DFT results

Si(111), with one H on each top Si atom, etch step (*Si)GeH2(OH) → *SiH + GeH(OH)(g) (GeH(OH) leaving), 1.15 nm² cell
functional: r2SCAN+rVV10
length of the new Si-H bond in the product: 1.50 Å